Simulation summary

At the DFT (PBEsol) level, Ca3Mg3La4 (P2/m) shows a formation energy of -0.02 eV per atom.

According to DFT (r2SCAN), Sn₂Cd₃SSe₄ (Imm2) has a lowest optical-branch frequency at the BZ center (negative for an imaginary mode) of 16.62 cm⁻¹, a direction-averaged optical dielectric constant of 6.021 and a n_avg (long-wavelength limit, mean over directions) of 2.454.